Simulation summary

Crystal & Space group & Case & Functional & Remark & Result \\
\hline
khatyrkite (Al2Cu) & - & neutral antisite aluminum on the copper sublattice (Al_Cu), 24-atom supercell, Al-rich conditions & r²SCAN & - & defect formation enthalpy ΔHf 0.45 eV \\
palladium nickel antimonide PdNiSb & F-43m, No. 216 & (110) surface plane, film 10.4 angstroms in thickness & HSE06 & - & work function φ 4.72 eV \\
Ag4Cu3 intermetallic & C2/m, No. 12 & (001) surface plane, film 7.5 angstroms in thickness & r²SCAN & doubtful & density of states within about 0.2 eV of the Fermi energy 0.321 states/eV per atom \\
Pd4Cu5 intermetallic & Immm, No. 71 & neutral missing copper atom (V_Cu) (next to 8 Cu and 4 Pd), 27-atom supercell, Cu-rich conditions & r²SCAN & - & defect formation enthalpy ΔHf 1.27 eV \\
Ta2Co & I4/mcm & W substituting for Ta, 1 in 16 & PBEsol+DMFT & - & maximum PM-phase persistent d-shell moment 0.085 μB; largest instantaneous d-shell magnetic moment 1.438 μB \\
IrSiTe & P21/c, No. 14 & (100) surface plane, film 17.3 angstroms in thickness & HSEsol & - & computed direct band gap 1.169 eV \\
Sn3Ge4S3Te4 & Cm, No. 8 & neutral antisite sulfur on the tellurium sublattice (S_Te) (site 3 of 4), 42-atom supercell, elemental reference states & LDA & doubtful: it includes the strain energy of another functional's geometry & defect formation enthalpy ΔHf -0.20 eV \\
Mg2Al2Se3Te2 & P-3m1, No. 164 & 2D sheet, 2-layer stack & HISS & - & electron effective mass 0.26 m_e \\
Cs2SnCl2I2 & I4/mmm, No. 139 & (100) surface plane, film 5.5 angstroms in thickness & r²SCAN & - & surface formation energy 0.12 J m⁻² \\
H6AlO4I & C2/c, No. 15 & - & r²SCAN & - & lattice parameter a 9.580 Å; c-axis length 5.192 Å \\
lead tin selenide Pb3SnSe4 & Cmmm, No. 65 & - & optPBE-vdW & - & ΔEf -0.57 eV atom⁻¹ \\
Ni2Au3CuSn6 intermetallic & P-31m, No. 162 & - & GGA-PBEsol & - & bulk modulus K 105 GPa \\
WMoTe2SSe & - & 2D sheet & Stillinger-Weber (force field) & - & ΔE_mix vs. isostructural 2D WMoS3Se and 2D WMoTe3Se 49.60 meV/atom \\
hafnium titanium molybdenum nitride Hf2TiMoN2 & Amm2, No. 38 & oxygen atom occupying a nitrogen lattice site (O_N) (next to 4 Hf, 1 Mo and 1 Ti), substituted fraction x = 1/8 & optB88-vdW & doubtful: it includes the strain energy of another functional's geometry & substitutional energy -0.92 eV \\
sodium calcium thallium iodide NaCa2TlI6 & Amm2, No. 38 & selenium atom occupying an iodine lattice site (Se_I) (site 1 of 4), substituted fraction x = 1/18 & HSE03 & - & computed max. energy gap near EF 3.285 eV; total magnetic moment per cell 1 μB; highest spin moment of any atom 0.376 μB \\
tantalum silicide Ta2Si & Pnma, No. 62 & (100) surface plane, film 16.8 angstroms in thickness & HSE12s & - & density of states within about 0.2 eV of the Fermi energy 0.410 states/eV per atom \\